First-principles data

Crystal, Symmetry, Case, Method, Lowest optical phonon at the zone centre (negative if imaginary) [cm⁻¹]
FeSi-type osmium monosilicide, -, -, PBE, 122.3
GeSi₂, C2/m, +3.6% uniaxial strain along [100], LDA, 106.0
Ti₂MnIr, P4/mmm, -, PBE, 161.2
In₂AlAs₃, I4̄m2, -2% uniaxial strain along [110], r2SCAN, 52.85